- chalcopyrite CuBSe₂, (110) facet: DFT (r2SCAN) E_vac − E_VBM 5.28 eV
- Ba2Sr3P3H (space group C2/m), (001) surface: DFT (r2SCAN) E_vac − E_VBM 2.64 eV
- TlScO₃ (space group R3c), (112̄0) facet: DFT (r2SCAN) E_vac − E_VBM 6.63 eV
- MgZnSb₄ (space group P2₁/c), (100) facet: r²SCAN+rVV10 E_vac − E_VBM 4.53 eV